First-principles data

1. lone Rh adatom on the bare (010) face of NiSi (space group No. 62 in the Pnma setting, b shortest): transition-state theory on rev-vdW-DF2 with r2SCAN+rVV10's prefactor (remark: the same calculation in r2SCAN+rVV10 missed its lab check on barriers; probably depends on the cell's size; the thin slab distorts; the surface is metastable, as it has a lower form) rate constant k<sub>hop</sub>(25 °C) per path, easiest direction 1e-08 s⁻¹, rate constant k<sub>hop</sub>(100 °C) per path, easiest direction 0.00015 s⁻¹, rate constant k<sub>hop</sub>(250 °C) per path, easiest direction 7.8 s⁻¹, rate constant k<sub>hop</sub>(400 °C) per path, easiest direction 3300 s⁻¹
2. NH<sub>2</sub>⁻ formation from gaseous Sn(NH<sub>2</sub>)<sub>3</sub> by electron-induced ion-pair dissociation, leaving Sn(NH<sub>2</sub>)<sub>2</sub>⁺: B2GP-PLYP-D3(BJ)//ωB97X-D3(BJ) (remark: not checked against measurements) 0 K thermochemical limit for the reaction 8.95 eV